First-principles data

| crystal | system | method | remark | result |
|---|---|---|---|---|
| aqueous TiF3-OTi(OH)3 + H3PO4 reaction (Ti–O cleavage, TiO2 cluster model) | pathway with the entering group first bound to the metal, at 1 M etchant with 3 more explicit waters | ωB97M-V/SMD//B3LYP-D4 | this method missed its lab check; the change with temperature is unreliable; the metal has fewer neighbors than in many solids, so may react far more easily than its film; the metal may hold too few waters; ωB97M-V's barriers on metals are below measured ones; forms with a further bridge, which can be much lower, were left out | maximum Gibbs energy rise from the reactants or any minimum to a later transition state at 80 °C 36.9 kJ mol⁻¹; base-10 logarithm of the per-bond Eyring rate in s⁻¹ at 80 °C and an etchant concentration of 1 mol L⁻¹ 7.4; maximum Gibbs energy rise from the reactants or any minimum to a later transition state at 160 °C 38.8 kJ mol⁻¹; base-10 logarithm of the per-bond Eyring rate in s⁻¹ at 160 °C and an etchant concentration of 1 mol L⁻¹ 8.3 |
| Si-O bond-breaking step in wet etching of Zr silicate by aqueous HF2⁻ (cluster model Si(OH)3-OZr(OH)3) | 3 additional explicit H₂O, etchant at 1 mol L⁻¹, associative reaction path | ωB97M-V/SMD//B3LYP-D4 | this method missed its lab check; the change with temperature is unreliable; the metal has fewer neighbors than in many solids, so may react far more easily than its film; the metal may hold too few waters; forms with a further bridge, which can be much lower, were left out | maximum Gibbs energy rise from the reactants or any minimum to a later transition state at 80 °C 46.3 kJ mol⁻¹; base-10 logarithm of the per-bond Eyring rate in s⁻¹ at 80 °C and an etchant concentration of 1 mol L⁻¹ 6.0 |
| aqueous cleavage of the Si-N bond of Si(OH)3-NH2 (a cluster model of silicon nitride) by NH2OH (by its O) | 3 additional explicit H₂O, etchant at 1 mol L⁻¹, associative reaction path | ωB97M-V/SMD//B3LYP-D4 | this method missed its lab check; the change with temperature is unreliable; ωB97M-V's Si-N barriers are far below those from measured etch rates | maximum Gibbs energy rise from the reactants or any minimum to a later transition state at 80 °C 61.9 kJ mol⁻¹; base-10 logarithm of the per-bond Eyring rate in s⁻¹ at 80 °C and an etchant concentration of 1 mol L⁻¹ 3.7 |
| the aqueous oxidation of the Ga-N bond of Ga(OH)2(H2O)-NH2 (a cluster model of GaN) by H2O2 | 3 further explicit waters, etchant at 1 mol/L, multistep oxidation | ωB97M-V/SMD//B3LYP-D4 | this method missed its lab check; the change with temperature is unreliable; probably too high, as this functional overestimates saddles with a long O-O bond; the metal has fewer neighbors than in many solids, so may react far more easily than its film; the metal may hold too few waters; ωB97M-V's barriers on metals are below measured ones | maximum Gibbs energy rise from the reactants or any minimum to a later transition state at 80 °C 172.8 kJ mol⁻¹; base-10 logarithm of the per-bond Eyring rate in s⁻¹ at 80 °C and an etchant concentration of 1 mol L⁻¹ -12.7 |
| reaction in water of the OH⁻ anion with the silicon nitride model compound Si(NH2)2F-NHSiH3 to break the Si–N bond | 4 additional explicit H₂O, etchant at 1 mol L⁻¹, associative reaction path | ωB97M-V/SMD//B3LYP-D4 | this method missed its lab check; the change with temperature is unreliable; ωB97M-V's Si-N barriers are far below those from measured etch rates | maximum Gibbs energy rise from the reactants or any minimum to a later transition state at 80 °C 63.2 kJ mol⁻¹; base-10 logarithm of the per-bond Eyring rate in s⁻¹ at 80 °C and an etchant concentration of 1 mol L⁻¹ 3.5 |
| the aqueous cleavage of the Si-Si bond of Si(OH)2-Si on an edge of a ten-atom cage cut from silicon and capped with H, as on a (100) face (a cluster model of silicon) by F⁻ | 3 further explicit waters, etchant at 1 mol/L, associative path | ωB97M-V/SMD//B3LYP-D4 | this method missed its lab check; the change with temperature is unreliable | maximum Gibbs energy rise from the reactants or any minimum to a later transition state at 80 °C 44.9 kJ mol⁻¹; base-10 logarithm of the per-bond Eyring rate in s⁻¹ at 80 °C and an etchant concentration of 1 mol L⁻¹ 6.2 |
| aqueous Y(OH)F(H2O)-OY(OH)2(H2O) + HF reaction (Y–O cleavage, Y2O3 cluster model) | pathway with the entering group first bound to the metal, at 1 M etchant with 3 more explicit waters | ωB97M-V/SMD//B3LYP-D4 | this method missed its lab check; the change with temperature is unreliable; another path, with a much lower barrier, may be taken instead; the metal has fewer neighbors than in many solids, so may react far more easily than its film; the metal may hold too few waters; ωB97M-V's barriers on metals are below measured ones; forms with a further bridge, which can be much lower, were left out | maximum Gibbs energy rise from the reactants or any minimum to a later transition state at 80 °C 45.2 kJ mol⁻¹; base-10 logarithm of the per-bond Eyring rate in s⁻¹ at 80 °C and an etchant concentration of 1 mol L⁻¹ 6.2 |
| the aqueous cleavage of the Si-O bond of Si(OH)2-O in the ring Si(OH)2O(SiH2O)3 (a cluster model of SiO2) by HF2⁻ | 3 further explicit waters, etchant at 1 mol/L, associative path | ωB97M-V/SMD//B3LYP-D4 | this method missed its lab check; the change with temperature is unreliable | maximum Gibbs energy rise from the reactants or any minimum to a later transition state at 80 °C 49.9 kJ mol⁻¹; base-10 logarithm of the per-bond Eyring rate in s⁻¹ at 80 °C and an etchant concentration of 1 mol L⁻¹ 5.5 |
| Si-Si scission by F⁻(aq) (Si model cluster: SiH(SiH3)(OH)-SiH3) | 3 additional explicit H₂O, etchant at 1 mol L⁻¹, associative reaction path | ωB97M-V/SMD//B3LYP-D4 | this method missed its lab check; the change with temperature is unreliable; rough, as its top isn't a saddle | maximum Gibbs energy rise from the reactants or any minimum to a later transition state at 80 °C 65.9 kJ mol⁻¹; base-10 logarithm of the per-bond Eyring rate in s⁻¹ at 80 °C and an etchant concentration of 1 mol L⁻¹ 3.1 |
| cleavage of the Ge–Ge bond in GeH2(OH)-GeH3 (Ge cluster model) by HF in aqueous solution | 3 additional explicit H₂O, etchant at 1 mol L⁻¹, associative reaction path | ωB97M-V/SMD//B3LYP-D4 | this method missed its lab check; the change with temperature is unreliable; ωB97M-V's barriers for Ge and SiGe are far above those from measured etch rates | maximum Gibbs energy rise from the reactants or any minimum to a later transition state at 80 °C 150.0 kJ mol⁻¹; base-10 logarithm of the per-bond Eyring rate in s⁻¹ at 80 °C and an etchant concentration of 1 mol L⁻¹ -9.3 |
| acid hydrolysis of the Si–N bond of Si(OH)2-NH in the Si(OH)2NH(SiH2NH)3 ring (silicon nitride cluster model) with H3O⁺ in aqueous solution | 3 additional explicit H₂O, etchant at 1 mol L⁻¹, associative reaction path | ωB97M-V/SMD//B3LYP-D4 | this method missed its lab check; the change with temperature is unreliable; ωB97M-V's Si-N barriers are far below those from measured etch rates | maximum Gibbs energy rise from the reactants or any minimum to a later transition state at 80 °C 53.4 kJ mol⁻¹; base-10 logarithm of the per-bond Eyring rate in s⁻¹ at 80 °C and an etchant concentration of 1 mol L⁻¹ 5.0; maximum Gibbs energy rise from the reactants or any minimum to a later transition state at 160 °C 71.2 kJ mol⁻¹; base-10 logarithm of the per-bond Eyring rate in s⁻¹ at 160 °C and an etchant concentration of 1 mol L⁻¹ 4.4 |
| B–O bond cleavage in B(OH)2-OSi(OH)3 (a borosilicate glass cluster model) by H2PO4⁻ in aqueous solution | 3 additional explicit H₂O, etchant at 1 mol L⁻¹, associative reaction path | ωB97M-V/SMD//B3LYP-D4 | this method missed its lab check; the change with temperature is unreliable | maximum Gibbs energy rise from the reactants or any minimum to a later transition state at 80 °C 45.3 kJ mol⁻¹; base-10 logarithm of the per-bond Eyring rate in s⁻¹ at 80 °C and an etchant concentration of 1 mol L⁻¹ 6.2; maximum Gibbs energy rise from the reactants or any minimum to a later transition state at 160 °C 62.9 kJ mol⁻¹; base-10 logarithm of the per-bond Eyring rate in s⁻¹ at 160 °C and an etchant concentration of 1 mol L⁻¹ 5.4 |